Computed values

Q: What does PBE+D3(BJ) give for a two-dimensional crystal of Mo3SnSe8?
A: The density of states within about 0.2 eV of the Fermi energy is 0.325 states/eV per atom.